Calculated properties

Q: What does DD-RSH-CAM give for K on Sc's site in cubic Sc2O3 (Ia-3) (on the 8a site with 6 O neighbours at a mean 2.12 Å)?
A: The nearest-neighbour K–O distance, charge state -1 is 2.45 Å, the displacement of K from the lattice site in charge state -1 is 0.03 Å, the nearest-neighbour K–O distance, charge state -2 is 2.46 Å and the displacement of K from the lattice site in charge state -2 is 0.00 Å.